Simulation summary

compound; case; method; remark; result
surface obtained by adding 6.8 HF units per nm² to clean Si(100) with p(2×2) dimer buckling; recoil ejection of SiF3 from the surface, surface-normal impulse toward the vacuum on all of SiF3, linked to the slab by 1 Si–Si bond, its Si located 1.17 Å below the uppermost atom, 1.18 nm² cell at 0 K; r2SCAN; this method missed its lab check on differences between elements' cohesive energies; frozen-atom removal energy (to take neutral SiF3 far away with every atom frozen) 3.10 eV
α-quartz SiO2(10-10) with 7.6 vicinal silanols per nm²; recoil ejection of H from the surface, PKA: outermost H with 1 H–O bond to the surface, direction: outward normal, cell: 1.31 nm², temperature: 0 K; HSE06 on r²SCAN geometries; not checked against measurements; frozen-atom removal energy (to take neutral H far away with every atom frozen) 5.82 eV
β-Si3N4(0001) with 6.0 F and 6.0 NH per nm²; recoil ejection of NH from the surface, kick 50° from the outward normal at a random open azimuth to the group NH as a whole, which has 2 N-Si bonds to the surface and whose N lies 1.32 Å below the highest atom, 1.50 nm² cell at 0 K; r²SCAN+rVV10 on r²SCAN geometries; not checked against measurements; frozen-atom removal energy (to take neutral NH far away with every atom frozen) 7.74 eV
Si0.5Ge0.5(100)-(2×1), with one H on each dimer atom, then modified (added HCl: 0.8 per nm²); recoil ejection of GeH2 from the surface, kick along the outward normal to the group GeH2 as a whole, which has 1 Ge-Si and 1 Ge-Ge bonds to the surface and whose Ge lies 1.76 Å below the highest atom, 1.22 nm² cell at 0 K; RPBE on r²SCAN geometries; not checked against measurements; frozen-atom removal energy (to take neutral GeH2 far away with every atom frozen) 3.51 eV